DFT results

compound  space group  functional  remark  theoretical band gap [eV]  lab value
tetragonal BaAg₂Hg₂O₄  P4/nbm, No. 125  hybrid DFT (HSE06)  -  2.0  -
monoclinic C₁₆H₁₀I₂O₂  C2/c, No. 15  r²SCAN+rVV10  -  2.3  -
cubic Ra₂ZnPuO₆  Fm-3m, No. 225  DFT (r2SCAN)  -  0.8  -
monoclinic Rb₃HoTm₂O₆  C2/m, No. 12  hybrid DFT (HSE06)  4f levels left out  5.1  -
monoclinic ZrPO₄  Cm, No. 8  DFT (r2SCAN)  -  3.8  -
Na3AlF6  P21/c  hybrid DFT (HSE06)  -  9.4  -
cadmium metagermanate perovskite  -  hybrid DFT (HSE06)  -  2.9  -
orthorhombic KCuThSe₂S  Cmcm, No. 63  hybrid DFT (HSE06)  -  2.6  -
Na3Am2(BO3)3  Amm2  hybrid DFT (HSE06)  -  3.1  -
beta-disilver carbonate  -  hybrid DFT (HSE06)  -  2.2  Ag2CO3 (monoclinic, P21/m): band gap = 2.5 eV
Be(BH4)2  C2/c  r²SCAN+rVV10  -  6.9  -
Sr3La2N4  C2/m  hybrid DFT (HSE06)  -  0.2  -